DFT results

Crystal	Symmetry	Case	Functional	Remark	Result
LaNiGe3	I4mm	-	rMGGAC	-	density of states within about 0.2 eV of the Fermi energy 0.228 states/eV per atom
SrCo2PAs	I4mm	(100) surface, 7.6 Å film	DFT (LDA)	-	density of states within about 0.2 eV of the Fermi energy 0.575 states/eV per atom; max. atomic spin moment m_s 0.001 Bohr magnetons
TiCu2Al	Fm-3m, cubic	-	DFT-PBEsol	-	density of states within about 0.2 eV of the Fermi energy 0.417 states/eV per atom; Fermi velocity averaged over the Fermi surface 5.055 10⁵ m/s
La2InGe	Amm2	(010) surface, 6.9 Å film	r2SCAN+D3(BJ)-ATM	doubtful: the cell's symmetry or starting geometry may have kept it from a lower structure	density of states within about 0.2 eV of the Fermi energy 1.385 states/eV per atom